Calculated properties

According to r2SCAN, K₂Ga₂Sb₂O₇ in P3̄ has a ΔH_f of -1.85 eV/atom.
At the r2SCANh level, CdZnTe₂ in I4̄2d shows a net magnetic moment μ of 0.00 Bohr magnetons per atom.
At the PBEsol level, Sr₂ZnS₃ in Pnma shows an incompressibility of 54 GPa.
At the r2SCAN+U with independent particles and r2SCAN+U's gap, at long wavelengths level, NiAsO₃ in P3̄1m shows an independent-particle birefringence Δn in the long-wavelength limit of 0.114 and a zero-frequency IPA refractive index n(0) of 2.07.
According to r2SCAN+U, Co₂FeO₄ in Imma has a density ρ of 5.57 g/cm^3 and an energy above the lowest-energy combination of other phases of 29 meV/atom.
At the r2SCAN level, Nb₃Al₂C in P4₁32 shows a ρ_ph(300 K) along the best-conducting direction (r2SCAN, SOC-corrected where applicable) of 71.81 μΩ cm.
At the r2SCAN level, the (100) face of BaBiBS₄ in P1̄ shows a VBM depth below vacuum of 5.57 eV.
According to r2SCAN+U, Ba₂Ni(OH)₆ in P2₁/c (remark: without LO-TO splitting) has a highest-frequency Γ mode without LO–TO splitting of 3732 cm⁻¹.